Simulation summary

Formula & Symmetry & System & Functional & Mean outward displacement of first-shell atoms from the defect site [Å] & Maximum host-atom displacement [Å] \\
\hline
Heusler GeLiPd$_{2}$ & Fm$\bar{3}$m & V$_{\mathrm{Pd}}$ (q = 0) defect, supercell of 32 atoms & r2SCAN meta-GGA & -0.165 & 0.350 \\